Computed values

| Formula | Space group | System | Functional | Result |
|---|---|---|---|---|
| tetragonal Ge1 Si14 Sn1 | P-42m, no. 111 | (001) biaxial strain, ε = +1.6% | HSE06@PBE | theoretical bandgap energy 0.8 eV |
| cubic Cs2LiLaF6 (cesium lithium lanthanum fluoride) | Fm-3m, no. 225 | - | BLYP | average volume per atom 20 Å^3/atom |